intralayer interstitial Al in free-standing monolayer MoSe2 (2H phase); rev-vdW-DF2 (remark: the same atoms are lower as another defect; not checked against measurements); E^f[D^0] with fcc Al as the Al reservoir 3.77 eV
4% biaxially tensile-strained free-standing ML 2H-WSe2 containing one Ta_W defect; hybrid DFT (HSE06) (remark: not checked against measurements); zero-charge formation energy from bcc Ta and bcc W metals -1.07 eV